| Compound | Space group | System | Theory | Remark | Work function [eV] |
|---|---|---|---|---|---|
| CuZn | R-3m | (10-10) facet, thickness t = 4.5 Å | PBEsol | - | 4.49 |
| FeNiB2 | Amm2 | (010) surface, 5.7 Å film | PBEsol | - | 4.81 |
| Fe3Mn | Cmmm | (010) facet, thickness t = 3.9 Å | PW91 | doubtful | 4.56 |
| OS2Ti2 | P-6m2 | (11-20) facet, thickness t = 5.0 Å | PBEsol | - | 4.50 |